6-atom Cu cluster on Ge(100)-(2×1):H with one H on each dimer atom
functional: r²SCAN+rVV10
remark: this method missed its lab check; reactions weren't searched for, so a lower one may exist
energy of a form that breaks surface bonds, relative to the lowest intact form: -2.48 eV